First-principles data

1. the gas-phase dissociative electron attachment e⁻ + LaCl2(OiPr) → LaCl2 + OiPr⁻: CCSD(T)//ωB97X-D3(BJ) (remark: not checked against measurements) 0 K thermochemical limit for the reaction 3.35 eV
2. gas-phase dissociative electron attachment e⁻ + YCp2H → YCp2 + H⁻: ωB97M-V//ωB97X-D3(BJ) (remark: not checked against measurements) 0 K thermochemical limit for the reaction 2.52 eV
3. the gas-phase dissociative electron attachment e⁻ + Hf(GeH3)(NMe2)3 → Hf(NMe2)3 + GeH3⁻: PBE0-D3(BJ)//ωB97X-D3(BJ) (remark: not checked against measurements) 0 K thermochemical limit for the reaction 1.54 eV
4. H-atom loss on electron ionization of gaseous PH$_{2}$(NiPr$_{2}$) (products: PH(NiPr$_{2}$)⁺ + H + 2 e⁻): ωB97M-V//ωB97X-D3(BJ) (remark: not checked against measurements) 0 K thermochemical limit for the reaction 9.39 eV
5. gas-phase dissociative ionization e⁻ + SbH2(NHtBu) → SbH(NHtBu) + H⁺ + 2 e⁻: CCSD(T)//ωB97X-D3(BJ) (remark: not checked against measurements) 0 K thermochemical limit for the reaction 16.27 eV
6. gas-phase dissociative ionization e⁻ + GeH3(SMe) → GeH3 + SMe⁺ (rearranged) + 2 e⁻: B2GP-PLYP-D3(BJ)//ωB97X-D3(BJ) (remark: not checked against measurements) 0 K thermochemical limit for the reaction 11.05 eV
7. the gas-phase dissociative ionization e⁻ + Mn(OH)(Me-amd) → Mn(Me-amd)⁺ + OH + 2 e⁻, Me-amd: N,N'-dimethylacetamidinato: r2SCAN-D4//ωB97X-D3(BJ) (remark: not checked against measurements) 0 K thermochemical limit for the reaction 10.32 eV
8. the gas-phase dissociative electron attachment e⁻ + Zr(tBu)(OMe)3 → Zr(OMe)3⁻ + tBu: r2SCAN-D4//ωB97X-D3(BJ) (remark: not checked against measurements) 0 K thermochemical limit for the reaction 2.16 eV
9. gas-phase dissociative electron attachment e⁻ + Y(NMe2)3 → Y(NMe2)2 + NMe2⁻: B2GP-PLYP-D3(BJ)//ωB97X-D3(BJ) (remark: not checked against measurements) 0 K thermochemical limit for the reaction 3.08 eV
10. gas-phase dissociative ionization e⁻ + Si(NMe2)3(OiPr) → Si(NMe2)2(OiPr) + NMe2⁺ (rearranged) + 2 e⁻: r2SCAN-D4//ωB97X-D3(BJ) (remark: not checked against measurements) 0 K thermochemical limit for the reaction 9.87 eV
11. the gas-phase dissociative ionization e⁻ + Fe(CO)3(NH3) → Fe(CO)3⁺ + NH3 + 2 e⁻: CCSD(T)//ωB97X-D3(BJ) (remark: not checked against measurements; some of this molecule's thresholds have a large triples correction; spin-contaminated) 0 K thermochemical limit for the reaction 8.57 eV
12. gas-phase dissociative ionization e⁻ + Te(NH2)(NEt2) → Te(NH2) + NEt2⁺ (rearranged) + 2 e⁻: r2SCAN-D4//ωB97X-D3(BJ) (remark: not checked against measurements) 0 K thermochemical limit for the reaction 6.83 eV
13. gas-phase dissociative ionization e⁻ + SeMe(OSiMe3) → SeMe⁺ + OSiMe3 + 2 e⁻: B2GP-PLYP-D3(BJ)//ωB97X-D3(BJ) (remark: not checked against measurements) 0 K thermochemical limit for the reaction 11.65 eV
14. the gas-phase dissociative ionization e⁻ + TaCl3(NMe2) → TaCl3⁺ + NMe2 + 2 e⁻: CCSD(T)//ωB97X-D3(BJ) (remark: not checked against measurements) 0 K thermochemical limit for the reaction 11.41 eV
15. gas-phase dissociative ionization e⁻ + WCl5(NEt2) → WCl4(NEt2) + Cl⁺ + 2 e⁻: PBE0-D3(BJ)//ωB97X-D3(BJ) (remark: not checked against measurements) 0 K thermochemical limit for the reaction 15.18 eV
16. F⁺ fragment ion production via e⁻ + SnF$_{4}$(NH$_{3}$) → SnF$_{3}$(NH$_{3}$) + F⁺ + 2e⁻ in the gas phase: CCSD(T)//ωB97X-D3(BJ) (remark: not checked against measurements) 0 K thermochemical limit for the reaction 22.26 eV
17. electron attachment to an isolated WF$_{5}$(NiPr$_{2}$) molecule with dissociation into neutral WF$_{5}$ and the NiPr$_{2}$⁻ anion: PBE0-D3(BJ)//ωB97X-D3(BJ) (remark: not checked against measurements) 0 K thermochemical limit for the reaction 2.33 eV
18. gas-phase DEA reaction CoBr(CO)$_{3}$ + e⁻ → Co(CO)$_{3}$ + Br⁻: CCSD(T)//ωB97X-D3(BJ) (remark: not checked against measurements; some of this molecule's thresholds have a large triples correction; a ground state's spin is unsure; spin-contaminated) 0 K thermochemical limit for the reaction -0.29 eV
19. gas-phase dissociative ionization e⁻ + ZrCl2(OMe)2 → ZrCl(OMe)2 + Cl⁺ + 2 e⁻: CCSD(T)//ωB97X-D3(BJ) (remark: not checked against measurements) 0 K thermochemical limit for the reaction 17.99 eV
20. gas-phase dissociative ionization e⁻ + SeCl(NEt2) → Se(NEt2) + Cl⁺ + 2 e⁻: ωB97M-V//ωB97X-D3(BJ) (remark: not checked against measurements) 0 K thermochemical limit for the reaction 15.53 eV
21. the gas-phase dissociative ionization e⁻ + MoCl4Br → MoCl3Br⁺ + Cl + 2 e⁻: CCSD(T)//ωB97X-D3(BJ) (remark: not checked against measurements; some of this molecule's thresholds have a large triples correction) 0 K thermochemical limit for the reaction 10.53 eV
22. gas-phase dissociative electron attachment e⁻ + IrCp(CO) → IrCp⁻ + CO: CCSD(T)//ωB97X-D3(BJ) (remark: not checked against measurements; a ground state's spin is unsure) 0 K thermochemical limit for the reaction 1.60 eV
23. the gas-phase ion-pair formation e⁻ + Cu(acac)(py) → Cu(py)⁺ + acac⁻ + e⁻, acac: acetylacetonato, py: pyridine: r2SCAN-D4//ωB97X-D3(BJ) (remark: not checked against measurements) 0 K thermochemical limit for the reaction 7.16 eV
24. gas-phase dissociative ionization e⁻ + La(NHMe)3 → La(NHMe)2 + NHMe⁺ (rearranged) + 2 e⁻: ωB97M-V//ωB97X-D3(BJ) (remark: not checked against measurements) 0 K thermochemical limit for the reaction 9.69 eV